Relaxed structures from a DFT study of an O vacancy near the interface of amorphous Al2O3 on β-Ga2O3(-201)

They can include metastable forms and reference structures, such as a clean host or a free molecule. Learned potentials proposed many of the starting structures, and made any amorphous part.

A periodic cell (Al96Ga120O323, charge +2), relaxed in HSE06:
539
Lattice="10.9108 10.5813 0 -10.2616 10.5813 0 0 0 25.3893" pbc="T T T"
Al 0.443 9.933 0.036
Al 0.772 20.54 0.014
Ga -4.63 8.693 0.128
Ga 5.959 8.691 0.113
Ga 3.663 6.661 0.218
Ga 3.981 17.245 0.219
Ga -0.721 2.264 0.345
Ga 1.675 4.241 0.439
Ga -2.447 10.731 0.422
Ga 8.142 10.738 0.411
Ga -0.402 12.823 0.366
Ga 1.986 14.813 0.473
O 3.362 4.86 0.814
O -5.158 6.949 0.771
O 5.436 6.95 0.762
O 3.675 15.443 0.821
O -2.994 9.083 1.034
O 7.6 9.084 1.013
O 0.976 2.674 1.072
O 0.391 5.523 1.069
O -5.834 9.96 1.105
O 4.757 9.96 1.102
O 1.289 13.245 1.097
O 0.7 16.101 1.071
O -2.203 6.14 1.17
O -0.685 11.045 1.181
O 9.907 11.055 1.16
O -6.387 12.497 1.24
O -4.066 14.603 1.16
O 6.519 14.61 1.178
O -1.883 16.723 1.16
O 2.604 7.694 1.29
O -0.109 8.493 1.318
O -8.751 10.436 1.312
O 1.834 10.427 1.324
O -3.622 12.021 1.263
O 6.975 12.025 1.266
O 4.195 12.492 1.254
O 2.923 18.281 1.289
O 0.215 19.082 1.3
O -1.789 3.39 1.405
O -1.461 13.969 1.407
Ga -4.15 5.894 2.01
Ga -3.82 16.475 2.003
Ga -5.933 14.349 2.08
Ga 4.652 14.349 2.081
Ga 1.031 7.19 2.248
Ga -1.907 8.029 2.186
Ga -7.382 9.284 2.158
Ga 3.207 9.278 2.162
Ga -8.195 12.189 2.228
Ga 2.39 12.179 2.24
Ga 1.35 17.779 2.241
Ga -1.582 18.614 2.172
Ga -5.202 11.379 2.415
Ga 5.386 11.378 2.418
Ga -1.217 4.951 2.476
Ga -3.002 13.485 2.479
Ga 7.587 13.487 2.489
Ga -0.893 15.531 2.467
Ga 0.249 10.108 2.634
Ga 0.574 20.696 2.614
O 4.928 5.319 3.109
O -3.483 7.365 3.142
O 7.107 7.369 3.132
O 5.248 15.899 3.116
O 2.751 3.219 3.152
O 3.073 13.8 3.153
O -0.698 6.715 3.265
O -6.954 10.971 3.297
O 3.636 10.964 3.301
O -4.763 13.108 3.338
O 5.826 13.104 3.338
O -0.375 17.301 3.255
O -2.919 4.635 3.368
O 2.068 6.034 3.434
O -6.31 8.193 3.419
O 4.281 8.189 3.419
O 1.478 8.83 3.413
O 9.249 9.457 3.435
O -2.598 15.218 3.36
O 2.385 16.618 3.427
O 1.8 19.419 3.402
O 0.614 1.082 3.474
O -1.341 9.452 3.451
O -4.142 10.259 3.514
O 6.449 10.258 3.508
O 0.938 11.659 3.488
O -0.071 3.933 3.569
O -1.947 12.351 3.603
O 8.645 12.353 3.604
O 0.247 14.514 3.569
Ga 4.097 17.082 3.945
Ga 3.78 6.497 3.953
Ga -4.609 8.538 4.008
Ga 5.982 8.536 4.004
Ga -0.582 2.269 4.145
Ga 1.652 4.361 4.067
Ga 8.114 10.685 4.143
Ga -0.263 12.849 4.145
Ga 1.971 14.944 4.06
Ga -2.477 10.686 4.153
Ga -0.817 6.869 5.135
Ga -0.495 17.449 5.124
Ga -3.009 4.754 5.212
Ga -7.057 11.092 5.153
Ga 3.533 11.083 5.155
Ga -4.871 13.215 5.195
Ga 5.72 13.211 5.191
Ga -2.689 15.334 5.206
Ga 1.716 19.527 5.238
Ga 1.394 8.938 5.251
O -1.309 5.198 5.737
O 0.861 7.266 5.748
O -5.36 11.53 5.724
O 5.23 11.528 5.72
O -0.988 15.779 5.73
O 1.182 17.855 5.738
O -7.513 9.425 5.751
O 3.078 9.418 5.755
O -3.179 13.653 5.759
O 7.409 13.654 5.762
O 1.508 4.476 5.938
O 3.683 6.592 5.867
O -4.715 8.691 5.898
O 5.878 8.694 5.893
O 4.572 14.401 5.947
O 1.83 15.055 5.929
O 4.002 17.175 5.86
O -1.638 18.618 5.95
O -0.701 2.382 5.998
O -4.155 5.944 5.962
O -1.96 8.037 5.96
O 0.224 10.146 5.996
O -2.566 10.825 5.999
O 8.027 10.826 5.988
O -8.182 12.285 5.975
O 2.405 12.273 5.974
O -0.378 12.959 5.999
O -6.018 14.405 5.96
O -3.835 16.523 5.958
O 0.551 20.734 5.992
Ga 4.867 5.37 6.943
Ga 7.066 7.474 6.947
Ga -6.476 8.339 6.933
Ga 4.113 8.334 6.938
Ga 5.192 15.95 6.924
Ga 2.234 16.804 6.943
Ga 0.517 1.131 6.974
Ga 2.695 3.243 6.973
Ga -0.281 4.136 6.99
Ga 1.913 6.222 6.961
Ga -3.518 7.478 6.953
Ga -1.341 9.573 6.982
Ga 9.242 9.578 6.964
Ga -4.32 10.469 6.973
Ga 6.272 10.463 6.962
Ga 0.839 11.701 6.976
Ga -2.144 12.596 7.014
Ga 8.45 12.596 7.008
Ga 3.019 13.817 6.952
Ga 0.039 14.712 6.983
O 2.857 18.356 7.948
O 0.931 2.896 8
O -1.842 3.561 8.016
O 3.121 5.016 7.995
O 0.359 5.652 8.008
O -5.304 7.106 7.979
O 5.295 7.115 7.979
O 2.538 7.772 7.952
O -3.121 9.213 7.992
O 7.476 9.216 7.985
O -5.863 9.875 7.978
O 4.733 9.879 7.97
O -0.934 11.346 8.004
O 9.657 11.351 8.004
O -3.705 12.013 8.006
O 6.892 12.006 7.995
O 1.261 13.472 7.992
O -1.517 14.143 8.014
O 3.448 15.586 7.962
O 0.683 16.235 7.995
O -2.493 6.418 8.23
O -0.308 8.514 8.233
O 1.876 10.637 8.225
O -8.711 10.652 8.223
O -6.529 12.766 8.223
O 4.059 12.766 8.214
O -4.356 14.895 8.227
O 6.223 14.899 8.229
O -2.169 16.998 8.223
O 0.007 19.104 8.215
Ga 3.579 11.073 8.734
Ga 1.705 19.547 8.727
Ga -2.994 4.752 8.791
Ga -0.796 6.838 8.797
Ga 1.394 8.949 8.766
Ga -7.007 11.078 8.751
Ga -4.842 13.218 8.782
Ga 5.752 13.207 8.759
Ga -2.669 15.333 8.799
Ga -0.474 17.427 8.769
Ga -5.379 7.197 9.836
Ga 5.208 7.232 9.841
Ga -3.219 9.328 9.849
Ga 7.388 9.336 9.84
Ga 1.15 13.579 9.843
Ga 3.349 15.671 9.809
Ga 0.818 3.033 9.853
Ga 3.015 5.136 9.861
Ga -1.044 11.456 9.854
Ga 9.554 11.474 9.853
O 0.33 1.35 10.43
O 2.516 3.455 10.418
O 4.706 5.572 10.447
O -3.709 7.655 10.434
O 6.896 7.668 10.436
O -1.536 9.781 10.42
O 9.066 9.799 10.431
O 0.65 11.908 10.411
O 2.845 14.017 10.419
O 5.002 16.132 10.465
O 4.033 8.415 10.608
O 1.274 9.069 10.632
O -4.379 10.52 10.628
O 6.237 10.534 10.628
O -7.114 11.174 10.621
O 3.482 11.19 10.609
O -2.194 12.653 10.644
O 5.675 13.307 10.63
O -0.002 14.769 10.644
O 2.199 16.859 10.602
O -0.558 17.566 10.648
O 1.593 19.664 10.604
O -0.334 4.226 10.652
O -3.091 4.871 10.675
O 1.86 6.321 10.67
O -0.907 6.963 10.672
O -6.539 8.359 10.666
O 8.416 12.671 10.661
O -4.933 13.327 10.654
O -2.743 15.457 10.676
Ga 2.775 18.424 11.54
Ga 2.481 7.86 11.646
Ga 4.668 9.949 11.602
Ga -5.926 9.952 11.628
Ga -8.876 10.838 11.616
Ga 1.683 10.83 11.628
Ga -3.755 12.07 11.632
Ga 6.852 12.073 11.633
Ga 3.899 12.893 11.603
Ga -6.685 12.975 11.65
Ga -1.573 14.202 11.647
Ga 0.622 16.307 11.607
Ga -1.877 3.647 11.662
Ga 0.287 5.764 11.684
Ga -2.696 6.612 11.734
Ga -0.496 8.71 11.665
Ga -4.521 15.094 11.713
Ga 6.1 15.057 11.658
Ga -2.326 17.2 11.712
Ga -0.153 19.304 11.675
O 0.124 10.264 12.627
O -8.227 12.358 12.636
O 2.33 12.38 12.622
O 4.577 14.393 12.64
O -4.327 6.053 12.687
O -2.065 8.152 12.669
O -7.699 9.57 12.662
O 2.885 9.6 12.656
O -5.496 11.734 12.703
O 5.099 11.711 12.71
O -3.284 13.871 12.734
O -6.101 14.527 12.661
O -3.887 16.634 12.718
O 1.146 18.02 12.686
O -1.692 18.757 12.692
O 0.474 20.84 12.66
O -1.484 5.388 12.805
O 0.685 7.519 12.784
O 5.685 8.887 12.813
O -2.74 10.993 12.844
O -0.536 13.14 12.845
O 7.308 13.866 12.753
O -1.064 16.019 12.765
O -0.821 2.602 12.856
O 1.332 4.688 12.857
O 3.488 6.845 12.945
O -4.934 8.869 12.867
O 7.888 11.037 12.868
O 1.679 15.258 12.879
O 3.613 17.354 13.13
Ga 0.892 3 13.348
Ga -1.042 11.454 13.346
Ga 9.587 11.506 13.337
Ga 3.006 5.149 13.444
Ga -3.233 9.319 13.419
Ga 7.356 9.357 13.374
Ga 1.154 13.555 13.389
Ga 3.428 15.482 13.4
Ga -5.48 7.235 13.488
Ga 5.187 7.251 13.452
Al 1.905 17.503 14.214
Al 2.777 9.737 14.421
Al -7.772 9.758 14.422
Al -5.532 11.797 14.499
Al 5.008 11.792 14.513
Al 7.22 13.942 14.541
Al -3.296 13.964 14.529
Al -1.44 5.473 14.626
Al 0.556 7.638 14.595
Al -1.004 16.142 14.572
O -6.127 10.181 14.942
O 4.417 10.175 14.952
O -3.912 12.344 14.983
O 6.64 12.334 15.05
O 0.2 5.965 15.115
O 1.61 10.837 15.127
O -8.934 10.862 15.149
O -1.649 14.526 15.06
O 0.669 16.548 15.089
O 0.863 2.932 15.191
O -2.038 3.835 15.187
O 2.153 8.244 15.152
O 7.117 9.529 15.187
O -1.166 11.561 15.183
O 9.535 11.71 15.187
O 1.088 13.515 15.225
O -4.531 15.103 15.194
O 5.992 15.107 15.205
O 3.201 15.714 15.21
O 2.57 18.823 15.169
O 2.937 5.069 15.256
O -2.575 6.648 15.327
O 5.384 7.347 15.301
O -5.263 7.362 15.322
O -3.317 9.47 15.26
O -6.652 12.913 15.34
O 3.857 12.925 15.331
O -2.152 17.31 15.34
O -0.601 8.751 15.406
Al -4.154 6.076 15.938
Al -3.776 16.625 15.883
Al -8.269 12.336 15.99
Al 2.185 12.286 16.005
Al -0.75 2.768 16.118
Al 5.524 9.047 16.134
Al 7.604 11.12 16.116
Al -2.925 11.266 16.113
Al -6.141 14.506 16.093
Al 4.39 14.497 16.106
Al -5.007 9.057 16.167
Al -0.079 10.36 16.17
Al 10.64 10.542 16.184
Al -0.6 13.335 16.209
Al 1.418 5.18 16.434
Al -2.123 8.291 16.432
Al 1.662 15.73 16.512
Al 8.377 8.128 16.568
O 9.092 9.747 16.616
Al 2.326 8.321 16.958
O -2.273 12.887 17.022
Al 2.68 18.907 16.985
O 5.984 10.642 17.109
O -4.59 10.709 17.052
O 0.45 11.97 17.115
O 0.159 1.452 17.16
O -0.043 4.174 17.155
O 3.943 9.032 17.245
O -1.864 10.217 17.241
O 0.223 14.764 17.217
O 1.507 6.791 17.344
O -3.839 8.054 17.337
O -6.616 9.06 17.261
O 8.166 12.418 17.349
O 2.694 4.181 17.407
O -3.678 5.222 17.402
O 6.744 8.082 17.357
O 1.039 9.475 17.443
O 2.995 14.797 17.395
O -3.302 15.849 17.378
O 1.84 17.378 17.369
O 1.429 20.118 17.373
O -7.597 11.645 17.534
O 2.943 11.607 17.534
O -1.283 7.178 17.701
O -5.137 14.127 17.662
O 5.384 14.117 17.66
O -0.931 17.692 17.734
Al -6.125 10.722 17.92
Al 4.415 10.695 17.942
Al -3.279 13.977 18.077
Al 7.224 13.984 18.109
Al 1.405 11.017 18.286
Al -9.113 11.054 18.291
Al -2.376 5.92 18.356
Al -2.085 16.51 18.425
Al 3.835 4.133 18.723
Al 0.321 7.414 18.696
Al 4.112 14.731 18.736
Al 0.671 17.97 18.741
Al -2.486 11.082 18.836
Al -0.346 4.095 18.886
O -2.107 4.191 18.886
Al -0.073 14.685 18.948
Al 7.99 11.452 18.995
O -1.823 14.835 19.015
Al -3.967 8.239 19.117
Al 6.618 8.349 19.122
O -3.635 12.485 19.144
O 6.801 12.687 19.347
O 0.086 5.737 19.547
O 2.098 7.912 19.619
O 7.57 9.76 19.569
O 0.443 16.316 19.589
O 2.407 18.508 19.612
O 4.18 5.585 19.651
O -3.114 6.766 19.717
O -5.672 8.349 19.711
O 4.914 8.394 19.702
O -3.051 9.6 19.707
O -5.888 11.033 19.665
O 4.646 11.057 19.692
O 4.456 16.165 19.684
O -2.789 17.458 19.732
O 0.485 2.886 19.845
O -0.294 8.579 19.92
O -9.109 10.773 19.947
O -1.143 11.254 19.903
O 9.452 11.355 19.89
O 0.75 13.456 19.879
O 0.029 19.202 19.888
O 1.471 10.76 19.955
O -6.772 13.533 19.988
O 3.731 13.563 20.005
Al 3.612 7.199 20.104
Al 3.913 17.786 20.126
Al -5.036 12.66 20.278
Al 5.378 12.717 20.393
Al 1.949 3.089 20.821
Al -6.176 9.727 20.799
Al 4.379 9.739 20.817
Al 9.054 9.665 20.825
Al 1.537 19.712 20.847
Al -0.054 1.316 20.913
Al 1.216 9.102 20.85
Al -1.539 9.594 20.88
Al 0.238 11.844 20.914
Al 2.2 13.672 20.859
O -4.457 14.313 20.962
O 6.021 14.345 21.073
Al 5.02 5.313 21.338
Al 0.298 5.819 21.303
Al 0.62 16.409 21.343
Al -2.628 6.497 21.408
Al 5.289 15.925 21.409
Al -2.293 17.117 21.411
O 1.652 4.672 21.663
O 1.949 15.249 21.713
O -1.377 5.236 21.83
O -6.529 6.908 21.809
O 4.091 6.886 21.782
O -7.687 9.444 21.754
O 2.892 9.434 21.779
O -1.055 15.843 21.841
O 1.561 1.843 21.948
O -1.957 8.028 21.924
O -0.001 10.234 21.922
O 10.575 10.269 21.891
O -1.64 18.669 21.9
O 0.884 7.319 21.996
O -4.856 12.069 21.97
O 5.632 12.087 22.045
O 1.873 12.406 21.972
O 1.2 17.928 21.995
O -4.212 6.275 22.083
O 6.394 6.256 22.075
O -5.06 9.342 22.091
O 5.544 9.342 22.067
O -1.101 2.238 22.239
O -0.788 12.792 22.244
O -2.453 10.538 22.329
O 8.11 10.609 22.272
O 4.27 4.417 22.749
Al -5.12 7.677 22.841
Al 5.469 7.668 22.819
Al -4.11 10.664 22.759
Al 6.459 10.683 22.756
Al -4.669 13.727 22.763
Al 5.881 13.766 22.838
Al -1.721 3.748 22.919
Al -1.395 14.32 22.907
O 4.576 15.066 22.872
Al 2.632 4.771 23.167
Al -1.017 11.23 23.227
Al 9.557 11.254 23.204
Al 2.92 15.351 23.223
O -3.416 3.718 23.522
O -3.089 14.283 23.493
Al -7.494 9.426 23.551
Al 3.082 9.419 23.572
Al 1.721 1.734 23.676
Al 0.962 7.375 23.729
Al -1.977 8.304 23.673
Al 2.036 12.301 23.698
Al 1.279 17.979 23.733
Al -1.652 18.896 23.66
O -3.685 7.987 23.993
O 6.904 7.986 23.973
O 2.04 3.422 24.143
O -7.222 11.128 24.095
O 3.359 11.12 24.116
O 2.189 6.147 24.207
O -0.737 7.048 24.237
O -6.338 8.178 24.189
O 4.259 8.177 24.177
O 2.341 13.988 24.176
O 2.477 16.742 24.229
O -0.422 17.642 24.227
O 1.833 19.558 24.248
O 0.221 1.04 24.346
O 1.507 8.952 24.267
O -0.85 4.163 24.414
O -1.187 9.73 24.409
O 9.392 9.751 24.374
O 0.54 11.606 24.369
O -5.007 13.007 24.406
O -0.535 14.754 24.399
O -4.404 10.511 24.508
O 6.186 10.514 24.504
O 5.579 13.019 24.458
O -2.015 12.254 24.683
O 8.572 12.262 24.672
Al -5.787 11.562 25.146
Al -3.458 13.461 25.15
Al 4.798 11.557 25.159
Al 7.142 13.466 25.176
Al -1.012 5.67 25.303
Al -0.694 16.255 25.29
